DFT results

| formula | space group | system | method | remark | result |
|---|---|---|---|---|---|
| fluorinated anatase TiO₂(101) (10.3 F nm⁻²) | - | top Ti atom (originally bonded to 4 O and 2 F) carrying 4 hfac (the surface has 4 F fewer), surface unit cell of 1.16 nm² | r2SCAN+rVV10 | crowded by its periodic images | Ti Bader charge 2.41 e; total Bader charge on the ligands -2.35 e; outward atomic displacement of Ti 2.75 Å; length of the shortest bond between Ti and a surface atom 1.90 Å; number of remaining Ti–surface bonds 1 |
| hafnium zirconate | #2 | Hf-site Ti, chemically ordered alloy | r²SCAN | this charge state isn't settled | Bader charge of the Ti atom in charge state +2 2.34 e |
| alpha-germanium(II) selenide | #62 | Ge-site Ti | r2SCAN+rVV10 | - | Bader charge of the Ti atom in charge state +2 1.67 e; Bader charge of the Ti atom in charge state +1 1.54 e; Bader charge of the Ti atom in charge state 0 1.36 e; Bader charge of the Ti atom in charge state -2 1.32 e |
| hafnon (hafnium(IV) silicate) | - | Hf-site Ti | r²SCAN | - | Bader charge of the Ti atom in charge state 0 2.42 e; Bader charge of the Ti atom in charge state -1 2.11 e; Bader charge of the Ti atom in charge state -2 1.66 e |